Calculated properties

When AgAl₂Se₄ in P4̄2m, #111 is calculated with AM05, the density of states within about 0.2 eV of the Fermi level is 0.502 states/eV per atom.

We ran mTASK on Ta₂Co in I4/mcm, #140 (remark: doubtful: the average over energy may be far from the value at the Fermi level itself, and can even change the other way) and found that its density of states within about 0.2 eV of the Fermi level is 0.782 states/eV per atom.

When UNiSb₂ in P4/nmm, #129 is calculated with AM05 (remark: not the ground state), the density of states within about 0.2 eV of the Fermi level is 2.066 states/eV per atom, the spin polarisation near the Fermi level is 76.38 % and the largest spin moment on one atom is 1.654 μB.

We ran SOGGA on Ca2TiSnPN3 in Pm (-2.4% biaxial strain in the (001) plane) and found that its density of states within about 0.2 eV of the Fermi level is 0.096 states/eV per atom.

When orthorhombic WB (ε_[010] = -0.8%, uniaxial) is calculated with BEEF-vdW, the density of states within about 0.2 eV of the Fermi level is 0.406 states/eV per atom, the mean Fermi velocity is 6.407 10⁵ m/s, the energy relative to the unstrained cell is 0.682 meV/atom and the uniaxial stress, positive in tension is -2.893 GPa.

When YZnAl in P6₃/mmc, #194 ((0001) in-plane biaxial strain of -3.6%) is calculated with LDA (remark: doubtful: the average over energy may be far from the value at the Fermi level itself, and can even change the other way), the density of states within about 0.2 eV of the Fermi level is 0.620 states/eV per atom.

We ran LDA on UGeSe in I4/mmm, #139 (ε_[001] = +1.5%, uniaxial) and found that its density of states within about 0.2 eV of the Fermi level is 1.835 states/eV per atom, its spin polarisation near the Fermi level is 71.86 % and its largest spin moment on one atom is 1.617 μB. Measurements on unstrained UGeSe (UGeTe type, I4/mmm) find an ordered moment of 0.3 μB (for U).

When TaAlN in P4/nmm, #129 is calculated with HSE12, the density of states within about 0.2 eV of the Fermi level is 0.248 states/eV per atom.

We ran PBEsol on NbAl₆ in C2/m, #12 (uniaxially strained by +1.6% along [001], zero transverse strain) and found that its density of states within about 0.2 eV of the Fermi level is 0.482 states/eV per atom, its energy relative to the unstrained cell is 2.476 meV/atom and its uniaxial stress, positive in tension is 3.042 GPa.

When Cu₅Ag₄ in I4/m, #87 is calculated with WC, the density of states within about 0.2 eV of the Fermi level is 0.311 states/eV per atom.

When MoPtGa in Cmmm (-1% uniaxial strain along [100]) is calculated with HISS+SOC, the density of states within about 0.2 eV of the Fermi level is 0.359 states/eV per atom.

We ran HSE06 on Sr5Ag in P4/mmm (-2% biaxial strain in the (100) plane) and found that its density of states within about 0.2 eV of the Fermi level is 0.841 states/eV per atom, its energy relative to the unstrained cell is 4.162 meV/atom and its mean in-plane stress, positive in tension is -0.740 GPa.